First-principles data

Formula	Space group	System	Method	Remark	Result
cubic gallium arsenide	F-43m	gallium vacancy in the core of the 90° Ga-core Shockley partial, Burgers vector 1/6⟨112⟩, line along ⟨110⟩, glide plane (111), core structure: glide set, with the double-period reconstruction, one defect per 16.0 Å of line	dielectric-dependent r2SCAN hybrid on r2SCAN geometries	the same calculation in r2SCAN missed its lab check in Si; includes the potential of a charged line, which depends on the cell	segregation energy from the bulk (charge state -2) to the dislocation core (charge state +1), Fermi level at mid-gap, sign chosen so that positive means attraction 1.90 eV
fluorine substituting for oxygen in amorphous indium gallium zinc oxide (In:Ga:Zn = 2:1:1)	-	O site originally coordinated by Ga (1.84 Å), Zn (1.86 Å) and In (2.14 Å)	r²SCAN	a learned potential made the glass; not checked against measurements; one site in one model; includes a lasting rearrangement of the glass	V_O filling energy per ½F2 (charge 0 vacant, +1 occupied, ε_F at the CBM, negative if energy is released) -5.06 eV; V_O filling energy per ½F2 (charge +2 vacant, +1 occupied, ε_F at the CBM, negative if energy is released) -4.15 eV